Simulation summary

Calculations on gaseous GaCl2(NMe2) (name: dichloro(dimethylamido)gallium) with binary-encounter-Bethe (BEB) theory on G0W0 levels//ωB97X-D3(BJ) (remark: this method missed its lab check) yield a maximum total electron ionization cross section σ_max of 17.4 Å².
Calculations on Ge on Al's site in alpha-Al2O3 (R-3c) (net spin 0 μB at charge -1 and 1 μB at charge -2) with HISS (remark: one charge is never the lowest (negative U)) yield a configuration coordinate displacement ΔQ for the -1/-2 transition of 4.40 amu^½ Å and a largest shift in atomic position between the relaxed -1 and -2 charge states of 0.47 Å.
With optB88-vdW//rev-vdW-DF2, we obtain for the reaction Ti(CH3NCH2)(N(CH3)2)2(Cp)* → Ti(N(CH3)2)2(Cp)* + CH3NCH2* on Si-terminated TiSi(210) (axes b < c < a) (remark: the same calculation in rev-vdW-DF2 missed its lab check; the barrier may be too low, as DFT didn't follow the whole path) an activation energy (Ea) relative to the adsorbed reactant state of 0.17 eV.
Calculations on the reaction Ni(iPr-dad)2* → Ni(CH3CH(CH3)NCHCHNC(CH3)CH3)(iPr-dad)* + H* on Al/Ni-terminated NiAl(110) precovered with 21.9 Ni per nm² (1.64 nm² cell, iPr-dad: 1,4-diisopropyl-1,4-diazabutadiene) with harmonic transition-state theory on RPBE//rev-vdW-DF2 (remark: may be too fast, as any rise to the separated fragments isn't counted) yield a log10 γ at 300 °C, γ = reaction probability per gas-surface collision of -21.3.
With DFT (r2SCAN), we obtain for He interstitial migration in Ni3Al (Pm-3m) (rate-limiting transition state for 3D diffusion, He with 1 Ni and 1 Al neighbors) (remark: run without spin, though r2SCAN would give the crystal moments) a He Bader charge of -0.18 e and a V_Bader(He) of 3.8 Å^3.
With a mean-field microkinetic model on rev-vdW-DF2 (worse than guessing on published processes), we obtain for thermal ALD, film: TiN, starting surface: TiN(100), mixed N/Ti termination, pulse sequence: TiF4, NH3 (doses: 10 Pa for 2 s then 100 Pa for 10 s, with 5 s purges) (remark: this model missed its lab check; the model lacks some of a nitride's states, so a lack of growth may be false; no growth of TiN; that may be false, as this functional puts deposition too far uphill) a net N GPC at 100 °C of 0.00 atoms/nm², a net Ti GPC at 100 °C of 0.00 atoms/nm², a net N GPC at 200 °C of 0.00 atoms/nm², a net Ti GPC at 200 °C of 0.00 atoms/nm², a net N GPC at 300 °C of 0.00 atoms/nm² and a net Ti GPC at 300 °C of 0.00 atoms/nm².
Calculations on Hf-site Si complexed with Hf-site Si in ordered Hf0.5Zr0.5O2 (Pc) (polar orthorhombic phase, Hf and Zr in alternate (001) planes, charge -1, spin 1/2, about C1 symmetry, nucleus: O with 2 Zr at 2.09 to 2.31 Å and 2 Hf at 2.18 to 2.27 Å, 3.91 Å from the atom with the most spin) with hybrid DFT (HSE06) (remark: this charge is never the stable one) yield a smallest-magnitude principal value of the ¹⁷O hyperfine tensor of -3.27 MHz, a ¹⁷O principal hyperfine coupling constant (middle by magnitude) of -3.33 MHz, a largest-magnitude principal value of the ¹⁷O hyperfine tensor of -7.06 MHz and a core spin-polarisation contribution to A_iso(¹⁷O) of 0.76 MHz.
With r²SCAN+rVV10, we obtain for Ge(100)-(2×1), with one H on each dimer atom, after adsorbing 2.3 HF per nm² (1.28 nm² cell) (remark: a rebuilt layer, which a real surface needn't reach) a number of back bonds broken in the simulation cell of 2.
With one-shot HSE06 on r²SCAN+rVV10 orbitals and geometries, we obtain for a free-standing ZrO2 slab (parent phase: polar orthorhombic Pca21, orientation: (001), cation layers: 6) (c-axis polar slab, 1×2 periodicity, 2 × (OH⁻ on the positive, H⁺ on the negative face), 1 Al_Zr and 1 F_O per 53 Å² cell, dopants in the top cation layer of the P+ surface) (remark: not checked against measurements) a solution energy per aluminum atom, corundum and HF in, monoclinic ZrO2 and H2O out of -1.081 eV per Al.
With HSE06-D3(BJ)//r²SCAN+rVV10, we obtain for the reaction NH3(g) → NH2* + H* (dissociative adsorption) at the two atoms of one dimer (bare Si and bare Si) on 3C-SiC(001)-2×1 with H on all other surface sites (A = 1.52 nm² per surface cell) (remark: r2SCAN+rVV10 missed its lab check on barriers) an activation energy from the adsorbed state of 0.87 eV, a transition state energy with respect to the isolated reactants of -1.01 eV and a ΔE‡_rev of 2.55 eV.
Calculations on iron cluster (n = 4) on a monolayer MoTe2 support (lowest total energy among the structures sampled, no cluster-surface reaction) with rev-vdW-DF2 (remark: the same calculation in r2SCAN+rVV10 missed its lab check; an atom lies within the surface; includes the cost of raising sunken adatoms to the surface; rests on an intact structure that is metastable against reacting with the surface; a cluster changed between flat and heaped in this method; the flat form isn't level) yield a −E_form per atom of the adsorbed cluster, relative to isolated adatoms (positive = stable) of -0.88 eV and a reaction energy for cluster(N) → cluster(N−1) + isolated adatom, all adsorbed of -1.23 eV.
Calculations on a free-standing 0.81 nm diameter [111] nanowire of OsAl (Pm-3m) (20 atoms per repeat, as Al10Os10) with DFT (r2SCAN) yield a fractional coordination loss 1 − ⟨Z⟩/Z_bulk of the ideal cut (neighbors within 3.12 Å) of 31 % and a fraction of undercoordinated atoms in the ideal bulk-cut structure of 80 %.
Calculations on near-interface Si dangling bond (N3 backbonds) + NH2, Si3N4 on polar GaN (interface 2 between GaN (N face, (000-1)) and amorphous Si3N4, 1.0 Å into the Si3N4) with DFT (r2SCAN) (remark: one site in one model; one charge is only metastable; the glass itself may hold the carrier; a lower structure may be missing; the carrier is trapped on other atoms nearby; the same calculation in HSE06 missed its lab check) yield a (+1/0) charge transition level above the VBM of GaN of 0.34 eV.
Calculations on Al-site Si complexed with a N interstitial in wurtzite AlN (charge +1, spin 1/2, about Cs symmetry, nucleus: Al with 4 N at 1.87 to 1.88 Å, 3.7 Å from the atom with the most spin, mean of 2 alike) with DD-PBE0 on HSE06 geometries (remark: the isotropic part lacks core polarization) yield an isotropic component of the aluminum-27 hyperfine interaction of 3.97 MHz and an axial part b of the aluminum-27 hyperfine interaction (A∥ = A_iso + 2b) of 0.57 MHz.
With rev-vdW-DF2, we obtain for the surface reaction acac(ads) → CH3C(O)CHC(CH2)O(ads) + H(ads) on Ir(100) (acac: acetylacetonate) (remark: this method missed its lab check) an activation energy (Ea) relative to the adsorbed reactant state of 0.52 eV.
With optB88-vdW on rev-vdW-DF2 geometries, we obtain for an ordered monolayer of the sulfonic acid C8H18O3S (R-SO3H → RSO3* + H*, R = octyl, H* on a surface anion) on bare (110) surface of RuO2 (areal density 3.4 nm⁻², 2-molecule supercell) (remark: not checked against measurements; r2SCAN+rVV10's magnetism here may be an artefact; noisy by about 0.05 eV) a work function of the bare surface of 5.76 eV.
Calculations on an O atom (neighbours Ga at 1.80 Å (which has 4 O), Ga at 1.85 Å (3 O), Zn at 1.91 Å (4 O); 2.83 Å from the defect) at an O vacancy holding two H (charge 0; as two H on metals; the missing O was bonded to 3 Ga; nearest metals Ga at 1.8 Å, Ga at 2.1 Å, Ga at 2.2 Å, Zn at 3.4 Å and Ga at 3.5 Å) in amorphous ternary oxide containing gallium and zinc in a mole ratio of 2 to 1 with r²SCAN ΔSCF (remark: not checked against measurements; a learned potential made the glass) yield an O 1s core-level shift (CLS) from the mean O binding energy in the pristine film of -0.41 eV.
Calculations on a shorted Hf0.5Zr0.5O2-based FeCAP (Pca21 phase, (111) orientation) with Pt(111) electrodes (6 cation planes thick, ordered alloy, fcc Pt strained to fit the film, abrupt single-domain model, polarization counted from cubic fluorite, with W in place of all the outermost cations and 1 O added for each outermost cation at its top interface, polarized toward the top interface) with LDA on r²SCAN+rVV10 geometries (remark: not checked against measurements; an electrode reconstructed; the film became distorted at an interface) yield an electric field across the film thickness (negative when opposing the polarisation) of -2.7 MV/cm.
Calculations on an O atom (bonded to 1 Ga and 3 Zn; to 4 Zn without the defect; 3.80 Å from the defect) at interstitial H (charge -1; as a hydroxyl; nearest metals Ga at 2.4 Å, Ga at 2.6 Å, Zn at 2.6 Å, Zn at 2.8 Å and Zn at 3.0 Å) in amorphous ternary oxide containing gallium and zinc in a mole ratio of 1 to 2 with DFT (r2SCAN) (remark: not checked against measurements; a learned potential made the glass; metals trap two of the electrons, and in HSE06 such forms are almost never as stable as charge +1; without the cell's charged background, about 0.2 eV higher per unit of positive charge; with the core hole its sign may differ) yield an initial-state chemical shift of the O 1s binding energy from its mean in the defect-free film of -0.01 eV and an initial-state ΔBE(O 1s) vs. the same atom without the defect of -0.20 eV.
Calculations on a Zn atom (neighbours O at 1.98, 2.01 and 2.02 Å; H at 1.63 Å; nearest metal Zn at 2.68 Å; 1.63 Å from the defect) at an O vacancy holding one H (charge +1; as H on metal; the missing O was bonded to 3 Zn; nearest metals Zn at 1.7 Å, Zn at 1.8 Å, Zn at 2.7 Å, Zn at 2.9 Å and Zn at 3.2 Å) in amorphous ternary oxide containing indium and zinc in a mole ratio of 1 to 2 with HSE06 on r²SCAN geometries (remark: such values missed their lab check; a learned potential made the glass) yield a ⁶⁷Zn NMR quadrupolar coupling parameter C_Q of 27.3 MHz and an EFG tensor asymmetry of 0.34.
With RPBE on r²SCAN geometries, we obtain for Bi interstitial in a-W36Si14N50 (initially placed in the largest voids and relaxed, averaged over sites) (remark: not checked against measurements; a learned potential made the glass; an estimate, as the glass settled further at some sites; the glass settled further at some sites) a solution energy with respect to elemental bulk Bi of 1.87 eV.
With DFT (PBEsol), we obtain for polar orthorhombic (Pca21) HfO2 with Y on 3.12% of the cation sites and V on 3.12% of the cation sites (stress-free, one quasi-random Hf30YVO64 cell, single domain, axis 1 the long one and 3 along the polarization as counted from fluorite) (remark: not checked against measurements) a piezoelectric strain constant d33 of -1.9 pm/V, a piezoelectric strain constant d31 of -6.4 pm/V, a piezoelectric strain constant d32 of -2.2 pm/V, a piezoelectric strain constant d15 of -4.5 pm/V, a piezoelectric strain constant d24 of 8.1 pm/V and a d33,f (clamped film, along c) of -4.22 pm/V.
With optB88-vdW//rev-vdW-DF2, we obtain for the Mo2N(001) slab (β phase, Mo/N termination) with Mo(NH3)P(PF3)2 adsorbed (remark: the same calculation in rev-vdW-DF2 missed its lab check) a formation energy relative to Mo(s), HF(g), PH3(g), NH3(g) and H2(g) of -8.47 eV.
Calculations on a self-supporting film (orientation (01-12), thickness 0.85 nm) of Pt2Al3 (P-3m1) (12-layer slab at 300 K, current in the [2-1-10] direction, from site projections within atomic spheres) with DFT (r2SCAN) yield a G_layer/G_total (ballistic, layer 1 from the top, Al) of 2.1 %, a fraction of the ballistic conductance carried by layer 2 from the top (Al/Pt) of 23.9 %, a G_layer/G_total (ballistic, layer 3 from the top, Al) of 2.5 %, a G_layer/G_total (ballistic, layer 4 from the top, Al) of 1.3 %, a fraction of the ballistic conductance carried by layer 5 from the top (Al/Pt) of 18.6 % and a G_layer/G_total (ballistic, layer 6 from the top, Al) of 1.6 %.
Calculations on the etch step (*N)2(*NH)Si(NH2) + HF(g) + MeOH(g) → (*N)2(*NH)SiF + CH3OH(g) + NH3(g) (HF replacing NH2, with MeOH as the proton's relay) on β-Si3N4(0001) terminated with 6.0 NH2/nm² and 6.0 NH/nm² (surface area of 1.50 nm² per cell) with rev-vdW-DF2//r²SCAN+rVV10 (remark: not checked against measurements) yield an overall reaction energy, separated reactants to separated products of -0.95 eV, an energy of the adsorbed products relative to the separated reactants, before desorption of -1.67 eV and an energy to desorb both gaseous products of 0.72 eV.
With RPBE//rev-vdW-DF2, we obtain for *N2O → *NO + *N on (CH3)3CN*-precovered Mo(110), 2.9 (CH3)3CN* nm⁻² (in-plane cell area 1.75 nm²) a reverse barrier referenced to the products adsorbed separately of 2.35 eV and a transition-state energy referenced to the vapour-phase reactant of -1.21 eV.
Calculations on the reaction Ru(acac)2(CO)2* → Ru(acac)2(CO)* + CO* on Ru(10-15) predosed with 5.9 O per nm² (1.69 nm² cell, acac: acetylacetonate) with harmonic transition-state theory on optB88-vdW//rev-vdW-DF2 (remark: the same calculation in rev-vdW-DF2 missed its lab check on clean surfaces' barriers; the layer rearranges into a higher form than its reference, and a lower one may exist; the search may have missed a lower arrangement of the layer; any barrier to entering the layer is left out; may be too fast, as any rise to the separated fragments isn't counted) yield a log10 of the unblocked reaction probability per gas-surface encounter at 300 °C (no blocking by the layer) of 0.0.
Calculations on a substitutional Ge impurity complexed with a substitutional O impurity in C (Fd-3m) (charge +1, spin 1/2, about Cs symmetry, nucleus: C with 4 C at 1.50 to 1.55 Å, 1.5 Å from the atom with the most spin) with hybrid DFT (HSE06) yield a smallest-magnitude principal value of the ¹³C hyperfine tensor of -22.8 MHz, an intermediate-magnitude principal value of the ¹³C hyperfine tensor of -24.1 MHz, a largest-magnitude principal value of the ¹³C hyperfine tensor of -25.9 MHz and a core contribution to A_iso(¹³C) of 3.16 MHz.
With HSE06-D3(BJ)//r²SCAN+rVV10, we obtain for the reaction Ni* + 2 F* + 2 H(Me2amd)(g) → Ni vacancy + Ni(Me2amd)2(g) + 2 HF(g) (Me2amd = N,N'-dimethylacetamidinate) at a top Ni atom (originally bonded to 5 F) on NiF2(110) (1.20 nm² cell) (remark: r2SCAN+rVV10 missed its lab check on which materials etch) an overall energy of reaction per atom etched of 4.52 eV.
Calculations on the aqueous equilibrium [MoO(OH)3(H2O)] + C2H4O2 ⇌ [MoO(C2H3O2)(OH)2(H2O)2] (ligand, in any protonation state: acetate) with LC-ωPBE-D3(BJ)/SMD//B3LYP-D4 with no outer waters (remark: not checked against measurements, and ωB97M-V/SMD's mean absolute error on binding constants is 9.3 log units) yield a log10(Keq) at T = 25 °C of -0.4.
With DFT (r2SCAN), we obtain for an O atom (bonded to 1 Ga and 3 Zn; 1.93 Å from the defect) at an O vacancy (charge +2; the missing O was bonded to 1 Ga and 2 Zn; nearest metals Zn at 1.9 Å, Ga at 2.4 Å, Zn at 2.4 Å, Ga at 2.7 Å and Zn at 2.8 Å) in amorphous ternary oxide containing gallium and zinc in a mole ratio of 1 to 1 (remark: such values missed their lab check; a learned potential made the glass) a C_Q (e²qQ/h) of ¹⁷O of 2.33 MHz and an EFG tensor asymmetry of 0.43.
With hybrid DFT (HSE06), we obtain for B-site Be complexed with B-site Mg in c-BN (most stable geometry for each charge state) (remark: not checked against measurements) a ΔEf (q = -1, EF = E_VBM) at a hydrostatic volume change ΔV/V0 = -1.5% of 475 meV, a ΔEf (q = -1, EF = E_VBM) at a hydrostatic volume change ΔV/V0 = +1.5% of -469 meV, a formation energy relative to the unstrained crystal at -2% biaxial strain in the (001) plane, most stable orientation, defect charge -1, Fermi energy at the valence band edge of 729 meV, a formation energy relative to the unstrained crystal at +2% biaxial strain in the (001) plane, most stable orientation, defect charge -1, Fermi energy at the valence band edge of -1246 meV, an E_form(ε = -1%) − E_form(ε = 0), uniaxial σ ∥ [110], q = -1, EF = EV, lowest-energy orientation of 101 meV and an E_form(ε = +1%) − E_form(ε = 0), uniaxial σ ∥ [110], q = -1, EF = EV, lowest-energy orientation of -328 meV.